Calculated properties

compound  symmetry  method  Voigt–Reuss–Hill shear modulus [GPa]  isotropic Young's modulus in the Voigt–Reuss–Hill (VRH) scheme [GPa]  polycrystalline Poisson's ratio ν (Hill average)  polycrystalline longitudinal elastic wave velocity v_l [km/s]  transverse elastic wave velocity in the polycrystal [km/s]  Debye temperature derived from elastic moduli [K]
MgHgZn3Se5  R3m  PET-MAD-S 1.6 (machine-learned potential)  22.47  59.19  0.317  3.915  2.027  231.7